DFT results

Within PBEsol, HfLi2K2S4 [C2/m, #12] (+1.12% shear, axes [010] and [001]) is found to have a theoretical bandgap of 1.37 eV. PtCoMnHf [Pmmm, #47] (-0.5% (001) biaxial strain) was studied in r2SCAN-L, where its net spin moment equals 0.96 μB/atom. Within rVV10, C20H10I8O4 [P-1, #2] is found to have an atomic volume of 16.1 Å3/atom. Al4RhCo2 [R-3m, #166] was studied in r²SCAN, where its ρ equals 5.864 g/cc, its ⟨d_NN⟩ equals 2.427 Å, its length of lattice vector a equals 4.069 Å, its unit-cell parameter c equals 19.48 Å and its average nearest-neighbor distance at the 11-coordinate Co site equals 2.570 Å. Mo4SSe3Te4 [Cm, #8] was studied in r2SCAN+rVV10, where its atomic volume equals 23.0 Å3/atom. Within r²SCAN, InGa3Al4N8 [P3m1] (+1.5% uniaxial strain along [0001]) is found to have an atomic volume of 11.5 Å3/atom. Within MS-PBEl, PdMnFe2 [Fm-3m, #225] is found to have a net spin moment of 2.42 μB/atom. Within MACE-MPA-0 (machine-learned potential), AlCr2TiC2 [P63/mmc, #194] is found to have a formation energy of -0.47 eV atom⁻¹.